{"formula": "antiperovskite InNTi₃", "case": "under biaxial strain of -1% in the (001) plane", "xc": "SOGGA", "energy relative to the unstrained cell [meV/atom]": 0.307, "mean in-plane stress, positive in tension [GPa]": -1.125}
{"formula": "AuCo₂In₃Ni₄", "sg": "Pm, No. 6", "case": "under biaxial strain of +0.75% in the (001) plane", "xc": "HSE06", "remark": "doubtful", "energy relative to the unstrained cell [meV/atom]": 0.895, "mean in-plane stress, positive in tension [GPa]": 0.993}
{"formula": "AlIn₂O₆Ti", "sg": "R3, No. 146", "case": "under biaxial strain of +1% in the (0001) plane", "xc": "MACE-MPA-0 (machine-learned potential)", "energy relative to the unstrained cell [meV/atom]": 2.214, "mean in-plane stress, positive in tension [GPa]": 3.145}
{"formula": "4H-gallium selenide", "case": "uniaxial strain ε = -1.2% along [11̄00]", "xc": "rev-vdW-DF2", "energy relative to the unstrained cell [meV/atom]": 1.013, "uniaxial stress, positive in tension [GPa]": -1.012}